r2SCAN predicts that Fe5Ga7La (Imm2) has a plasma frequency of 3.52 eV, a rms Fermi velocity of 3.91 ×10⁵ m/s, a resistivity times mean free path of 19.2 ×10⁻¹⁶ Ω m², a lowest plasma frequency of 3.25 eV, a highest plasma frequency of 3.79 eV and a resistivity times mean free path along best axis of 17.4 ×10⁻¹⁶ Ω m².